{"compound": "reaction PtO(MeCp)* → Pt(MeCp)* + O* on Pt(111)", "method": "rev-vdW-DF2", "Pt-O bond length in the transition state (breaking bond) [angstrom]": 2.42, "magnitude of the TS imaginary frequency with the slab atoms held fixed [cm^-1]": 170, "total net Bader charge of the adsorbed species in the TS geometry [e]": -0.38, "ZPE difference between transition state and initial state [eV]": -0.04}
{"compound": "monoclinic ZrO2", "space_group": "#14", "system": "substitutional Nb on the Zr site (Nb_{Zr}), charge -1, spin 1, about C1 symmetry, nucleus: O with 3 Zr at 2.15 to 2.22 Å and 1 Nb at 2.28 Å, 2.28 Å from the atom with the most spin", "method": "DD-PBE0 on HSE06 geometries", "¹⁷O hyperfine coupling (Axx + Ayy + Azz)/3 [MHz]": 0.60, "¹⁷O anisotropic HFCC A_aniso (A∥ = A_iso + 2A_aniso) [MHz]": 1.46, "electric quadrupole interaction constant eQV_zz/h of O-17 [MHz]": 0.44, "spin density integrated over the atom's Voronoi cell [electrons]": 0.046}
{"compound": "reaction SiH2Cl2* → SiH2Cl* + Cl* on Si-terminated PtSi(011) (axes b < a < c) precovered with 6.3 Cl per nm²", "system": "1.58 nm² cell", "method": "harmonic transition-state theory on optB88-vdW//rev-vdW-DF2", "remark": "the same calculation in rev-vdW-DF2 missed its lab check on clean surfaces' barriers; the barrier may be too high, as the path starts above the reactants' lowest state; the surface itself rearranges; the layer rearranges into a higher form than its reference, and a lower one may exist", "log10 γ (reaction probability per gas-phase collision with the surface, no blocking by the layer, 300 °C)": -21.2}
{"compound": "hexagonal MoSi2(10-11) surface (Si-terminated) containing one Pt-on-Mo point defect at a depth of 2.4 Å", "method": "rev-vdW-DF2", "remark": "this method missed its lab check on pure metals", "substitution energy E_sub (Pt on the Mo site, elemental solid reference states) [eV]": 0.48, "energy of segregation from the corresponding site 4.6 Å deep to this site (negative if favorable) [eV]": -0.74}
{"compound": "aqueous cleavage of the Si-C bond of Si(OH)2F-CH2SiH3 (a cluster model of SiC or SiCO) by HF with H3O⁺", "system": "3 further explicit waters, etchant at 1 mol/L, its parts already together, associative path", "method": "PBE0-D3(BJ)/SMD//B3LYP-D4", "remark": "this method missed its lab check", "Gibbs energy change ΔG for forming the prereaction complex from the separated reactants at 25 °C [kJ/mol]": 22.5, "ΔG at 25 °C from the separated reactants to the first transition state (Si–F bond formation with hydrogen transfer) [kJ/mol]": 57.9, "free energy of the adduct intermediate relative to the isolated reactants at 25 °C [kJ/mol]": 41.3, "ΔG of TS2 vs. separated reactants (Si–C cleavage + H transfer, 25 °C) [kJ/mol]": 152.1, "ΔGPC relative to isolated reactants (T = 25 °C) [kJ/mol]": -61.1}
{"compound": "HfSiO4", "space_group": "#141", "system": "complex formed by substitutional La on the Hf site and substitutional La on the Hf site (La_{Hf}–La_{Hf}), charge -1, spin 1/2, about C2h symmetry, nucleus: O with 1 Si at 1.60 Å, 1 Hf at 2.09 Å and 1 La at 2.50 Å, 2.47 Å from the atom with the most spin, mean of 2 alike", "method": "PBEsol on HSE06 geometries", "¹⁷O hyperfine coupling (Axx + Ayy + Azz)/3 [MHz]": -3.82, "¹⁷O anisotropic HFCC A_aniso (A∥ = A_iso + 2A_aniso) [MHz]": -16.1, "spin density integrated over the atom's Voronoi cell [electrons]": 0.100}
{"compound": "interstitial H near the interface of non-crystalline SiO2 on β-Ga2O3(-201)", "system": "5.2 Å into the β-Ga2O3 from interface 1, bonded to 1 O at charge +1, bonded to 1 Ga at charge -1, Fermi level at the VBM of β-Ga2O3, against H2 molecules", "method": "DFT-r2SCAN", "remark": "one site in one model; its depth differs with its charge; not checked against measurements", "ΔEf, charge state +1 [eV]": -2.26}
{"compound": "amorphous phase of In-Ga-Zn-O with 3:2:1 cation stoichiometry", "system": "24 Ga atoms, defect-free, quenched sample 8", "method": "HSE06 on r²SCAN geometries", "remark": "such values missed their lab check; a learned potential made the glass", "mean absolute ⁷¹Ga NQCC (C_Q) over all Ga nuclei [MHz]": 15.1, "⟨abs(C_Q)⟩ of ⁷¹Ga over the 15 sites with 4 Ga–O bonds each [MHz]": 16.5, "⟨abs(C_Q)⟩ of ⁷¹Ga over the 9 sites with 5 Ga–O bonds each [MHz]": 12.9}
{"compound": "TiAl", "space_group": "#123", "system": "free-standing 3.01 nm thick (111) film, indices of the four-atom cell, 13 atomic layers", "method": "PBEsol on rescaled r²SCAN geometries", "remark": "functionals differ widely on its moments", "N(EF) [states/(eV atom)]": 0.944}
{"compound": "amorphous In-Ga mixed oxide with a molar In-to-Ga ratio of 1:2", "system": "O atom (bonded to 3 Ga; 2.84 Å from the defect) at an O vacancy (charge +2; the missing O was bonded to 3 Ga; nearest metals Ga at 1.9 Å, Ga at 2.1 Å, Ga at 2.4 Å, Ga at 3.1 Å and In at 3.3 Å)", "method": "DFT-r2SCAN", "remark": "such values missed their lab check; a learned potential made the glass", "¹⁷O quadrupolar coupling constant C_Q [MHz]": 6.42, "quadrupolar asymmetry": 0.09}
{"compound": "low quartz (SiO2)", "system": "complex formed by substitutional Zr on the Si site and substitutional Al on the Si site (Zr_{Si}–Al_{Si}), charge 0, spin 1/2, about C1 symmetry", "method": "DFT-HSE06", "remark": "HSE06, which gave the structure, may spread the hole too far", "total net spin on aluminum atoms [electrons]": -0.01, "total net spin on oxygen atoms [electrons]": 1.02, "total net spin on silicon atoms [electrons]": 0.00, "total net spin on zirconium atoms [electrons]": 0.00}
{"compound": "freestanding (101)-oriented Hf0.5Zr0.5O2 thin film 8 cation layers thick, cut from the ferroelectric orthorhombic Pca2_1 phase", "system": "polar axis c, Hf and Zr in alternate planes, with 1 × (3 O replaced by 2 N) on each face per 37 Å² cell, faces named by its polarization as cut", "method": "r²SCAN+rVV10", "remark": "not checked against measurements; the film left that phase as it relaxed, and what it became depends on the search; the k-mesh can miss a band edge", "ionisation energy of the positively polarised face [eV]": 5.33, "IP (P⁻ surface) [eV]": 5.27, "electron affinity of the positive polar surface [eV]": 1.50, "electron affinity E_vac − EC on the side with negative bound polarization charge [eV]": 1.44, "computed bandgap (counting any surface states) [eV]": 3.83}
{"compound": "gas-phase protolysis Cu(acac)2 + (CH3)3CNH2 → Cu((CH3)3CNH)(acac) + Hacac", "system": "Hacac: acetylacetone (enol), acac: acetylacetonate", "method": "collision-limit rate theory on PW6B95-D3(BJ)//ωB97X-D3(BJ)", "remark": "the same calculation in ωB97M-V missed its lab check on rates; no saddle was found, and the real rate may be far lower", "upper bound on log10(k∞/cm³ molecule⁻¹ s⁻¹) at 100 °C": -21.3, "upper bound on log10(k∞/cm³ molecule⁻¹ s⁻¹) at 200 °C": -18.6, "upper bound on log10(k∞/cm³ molecule⁻¹ s⁻¹) at 300 °C": -16.8, "upper bound on log10(k∞/cm³ molecule⁻¹ s⁻¹) at 400 °C": -15.5}
{"compound": "rearranged form of amorphous Al2O3 with F, then modified (O replaced by 2 F: 1.8 per nm²)", "system": "recoil ejection of AlF from the surface, kick along the outward normal to the group AlF as a whole, which has 1 Al-O and 3 Al-F bonds to the surface and whose Al lies 1.46 Å below the highest atom, 1.11 nm² cell at 0 K, one trajectory after a recoil of 13.15 eV", "method": "r²SCAN molecular dynamics", "remark": "a learned potential made the glass", "outgoing polar angle θ_out of AlF2 at the point of escape [deg]": 25, "in-plane translational energy of AlF2 on leaving the surface [eV]": 0.30, "rotational and vibrational kinetic energy of AlF2 on leaving the surface [eV]": 0.46, "substrate kinetic energy as AlF2 escapes from the surface [eV]": 1.47, "maximum substrate atom displacement at the moment of AlF2 escape [angstrom]": 1.37}
{"compound": "HCl(ads) on TaSi2(10-12) with Si termination and a precoverage of 5.9 Si/nm²", "system": "1.53 nm² cell", "method": "optB88-vdW//rev-vdW-DF2", "remark": "the same calculation in rev-vdW-DF2 missed its lab check on clean surfaces; the search may have missed a lower arrangement of the layer", "chemisorption or physisorption energy (negative if bound) [eV]": -0.32, "ΔE_ads relative to the clean surface (positive = weaker adsorption) [eV]": -0.04}
{"compound": "SiHN(CH3)2* → N(CH3)2* + SiH* on the Sc/Si-terminated ScSi(010) surface (lattice parameters c < a < b)", "method": "harmonic transition-state theory on optB88-vdW//rev-vdW-DF2", "remark": "the same calculation in rev-vdW-DF2 missed its lab check on barriers", "200 °C forward rate constant, log10(k/s⁻¹)": 10.5, "300 °C forward rate constant, log10(k/s⁻¹)": 11.0, "400 °C forward rate constant, log10(k/s⁻¹)": 11.4, "common logarithm of the rate constant of the back reaction in s⁻¹ per site, at 300 °C and unit coverages": 5.8}